Calculated properties

According to rVV10, Bi2Sb2Se3Te3 (P2/m) has a volume of 32.1 Å³ per atom.
At the r²SCAN level, NbIrGa5 (P4/mmm) (on the lattice of ZrIrGa5) shows a density of states within about 0.2 eV of the Fermi level of 0.463 states/eV per atom.
At the HSE06+D3 level, Sc2CI2 (P-3m1) (-1.5% biaxial strain in the (0001) plane) shows a calculated smallest direct gap of 1.879 eV, an energy relative to the unstrained cell of 6.403 meV/atom and a mean in-plane stress, positive in tension of -3.078 GPa.
At the r2SCAN+D4 level, GaAlAs2 (C2/m) (on the lattice of GaAlP2) shows a calculated band gap of 0.29 eV.
At the GGA-PBEsol level, V4C2InSn (P-6m2) (on the lattice of V4C2SnGe) shows a bulk modulus of 204 GPa.
According to PET-OMat-S (machine-learned potential), W6Os7 (R-3m) has an elastic constant C44 of 69.23 GPa, a Poisson's ratio (Hill average) of 0.363, a longitudinal speed of sound in a polycrystal of 4.774 km/s, a transverse speed of sound in a polycrystal of 2.217 km/s and an elastic Debye temperature of 297.1 K.
At the PBEsol+DMFT level, CaPdAgSi2 (I-4m2) shows a largest lasting moment of a d shell in the paramagnet of 0.000 μB, a largest instantaneous moment of a d shell of 0.683 μB and a mass enhancement of the quasiparticles of 1.005.
At the r²SCAN level, Ta3Os (Pm-3n) (+1.5% uniaxial strain along [110]) shows a calculated band gap of 0.00 eV.
According to r²SCAN, Ga3AlAsBi3 (Pmm2) has an elastic Debye temperature of 221.9 K.
At the PBEsol+SOC level, ScRuSn5 (P4/mmm) shows a calculated band gap of 0.00 eV.
At the PET-OMAD-S (machine-learned potential) level, Li2CaAg2As2 (R-3m) shows a formation energy of -0.63 eV per atom.
According to GLLB-SC, Na2SeS (P63mc) (+1.6% biaxial strain in the (10-10) plane, other dimensions held) has a hole mass (harmonic mean over directions) of 1.121 m_e.
According to EAM (force field), Fe7Co2 (P-3m1) (+0.5% biaxial strain in the (0001) plane) has an energy relative to the unstrained cell of 0.689 meV/atom and a mean in-plane stress, positive in tension of 1.890 GPa.
According to GGA-PBEsol, inverse spinel Mg2TiO4 (Imma) (+3% biaxial strain in the (001) plane, other dimensions held) (remark: doubtful) has a hole mass (harmonic mean over directions) of 2.667 m_e.
At the HSE level, Sc6S2OSe6 (Imm2) (-3.6% biaxial strain in the (001) plane) shows a calculated band gap of 3.27 eV.
According to BLYP, TiW4Si3C8 (P3m1) has a density of states within about 0.4 eV of the Fermi level of 0.462 states/eV per atom.
At the GLLB-SC level, CdSnZn2Te4 (I-4) shows a hole mass (harmonic mean over directions) of 0.527 m_e.
At the vdW-DF-cx level, V2Si (I4/mcm) shows a density of states within about 0.2 eV of the Fermi level of 1.103 states/eV per atom.
At the PET-OMat-S (machine-learned potential) level, TiCoBi (F-43m) shows a longitudinal speed of sound in a polycrystal of 4.621 km/s, a transverse speed of sound in a polycrystal of 2.476 km/s and an elastic Debye temperature of 312.4 K.
At the HSE level, Cu2Cr3NbS8 (R-3m) shows a volume of 17.7 Å³ per atom.
At the MACE-MPA-0 (machine-learned potential) level, SnSbO4 (I-4m2) shows a volume of 14.9 Å³ per atom.
At the GAM level, FePtPd3Ni3 (Pmm2) shows a density of states within about 0.2 eV of the Fermi level of 1.216 states/eV per atom, a spin polarisation near the Fermi level of -72.16 % and a largest spin moment on one atom of 3.258 μB.
According to HSE, Cr2NiAu (P4/mmm) (-1.2% uniaxial strain along [110]) (remark: doubtful) has an energy relative to the unstrained cell of 0.462 meV/atom and a uniaxial stress, positive in tension of -0.973 GPa.
According to GGA-PBEsol, Cr5Ga2C3 (R-3m) (at 4 GPa) has a density of states within about 0.2 eV of the Fermi level of 0.957 states/eV per atom.
According to PET-OMat-S (machine-learned potential), Ta3Ni5 (Cmmm) has a shear modulus (Hill average) of 64.59 GPa, a Young's modulus (Hill average) of 175.2 GPa, a Poisson's ratio (Hill average) of 0.357, a longitudinal speed of sound in a polycrystal of 4.736 km/s, a transverse speed of sound in a polycrystal of 2.236 km/s and an elastic Debye temperature of 315.1 K.
At the r²SCAN level, TiNi3 (Pmmn) (at 10 GPa) shows a longest distance from Ti to its first shell of neighbours of 2.546 Å and a change in volume of -4.284 %.
According to PET-OMat-S (machine-learned potential), UPt2Si2 (I4/mmm) (remark: doubtful: the cell is unstable against strain in DFT) has a bulk modulus of 146 GPa.
According to GGA-PBEsol, Y6Ag4AlGa (C2/m) (+1.6% biaxial strain in the (010) plane) has a density of states within about 0.4 eV of the Fermi level of 0.847 states/eV per atom, an energy relative to the unstrained cell of 4.207 meV/atom and a mean in-plane stress, positive in tension of 1.741 GPa.
According to r²SCAN, C4H7I2NSe2 (Cc) (remark: without LO-TO splitting) has a highest zone-center phonon frequency of 3170 cm⁻¹.
At the HSEsol level, CoPtCu5 (R3m) (+2.4% biaxial strain in the (0001) plane) shows a volume of 12.5 Å³ per atom.
According to HSE, InAsS3Se (P1) has a calculated smallest direct gap of 3.164 eV, a shear modulus (Hill average) of 10.26 GPa, a Young's modulus (Hill average) of 25.44 GPa, a Poisson's ratio (Hill average) of 0.240, a longitudinal speed of sound in a polycrystal of 2.871 km/s and a transverse speed of sound in a polycrystal of 1.680 km/s.
At the HSE level, Pt3Pd4Sn (C2/m) shows a calculated band gap of 0.00 eV.